Computed values

We ran r2SCAN on GdIr2Ga2 in P4/nmm and found that its volume is 18 Å³ per atom.

When Na2Hf(OH)6 in R-3 is calculated with r2SCAN+rVV10, the step in the vacuum level across a free layer is 0.00 eV.